Calculated properties

Task: estimate the MACE-MPA-0 (machine-learned potential) result for an oxygen substitutional on nitrogen (O(N)) (4-fold site) in CdSiN2 in R3m (1 in 14).
Answer: energy of substitution -4.01 eV

Q: What does r2SCAN+SOC give for a zinc substitutional on tin (Zn(Sn)) in Cu3Sn in P63/mmc (1 in 6) (remark: doubtful: it includes the strain energy of another functional's geometry)?
A: The energy of substitution is -0.17 eV.

Q: What does r2SCAN give for an arsenic substitutional on selenium (As(Se)) in Pb3SSe2 in I4/mmm (1 in 10)?
A: The energy of substitution is 1.81 eV.

Task: estimate the PBE result for Te substituting for P in GaInP2 in C2/m (1 in 18).
Answer: energy of substitution -0.14 eV

Task: estimate the LDA result for a chlorine substitutional on sulfur (Cl(S)) (site 2 of 3) in a sheet of ordered GeS1.5Se0.5 (1 in 18).
Answer: energy of substitution -1.23 eV

Q: What does rev-vdW-DF2 give for a cobalt substitutional on silicon (Co(Si)) (next to 4 Ge) in ordered Si0.5Ge0.5 in Amm2 (under -1.2% of biaxial strain in the (100) plane ({110} on the underlying cubic axes), 1 in 16) (remark: doubtful: it includes the strain energy of another functional's geometry)?
A: The energy of substitution is 1.30 eV.

Task: estimate the PBE result for a vanadium substitutional on tantalum in TaNb3C3 in R3m (1 in 4).
Answer: energy of substitution 0.39 eV

Task: estimate the PET-MAD-S 1.6 (machine-learned potential) result for a mercury substitutional on indium (Hg(In)) in ordered In0.5Ga0.5S in R3m (1 in 7) (remark: doubtful: it includes the strain energy of another functional's geometry).
Answer: energy of substitution 1.31 eV

Task: estimate the PET-OMat-S (machine-learned potential) result for a bismuth substitutional on niobium (Bi(Nb)) (site 1 of 5) in ordered Ta0.375Nb0.625N in Pm (1 in 10).
Answer: energy of substitution 5.98 eV

Q: What does r2SCAN give for a cadmium substitutional on cobalt (Cd(Co)) in CoTe2 in Pnnm (1 in 8)?
A: The energy of substitution is 0.60 eV.

Q: What does MACE-MPA-0 (machine-learned potential) give for a silicon substitutional on scandium (Si(Sc)) in ScAl2N3 in P63mc (1 in 6)?
A: The energy of substitution is 0.34 eV.

Q: What does RPBE+D3 give for a lead substitutional on indium (Pb(In)) in InGaAl2N4 in P-42m (1 in 4) (remark: doubtful: it includes the strain energy of another functional's geometry)?
A: The energy of substitution is 2.63 eV.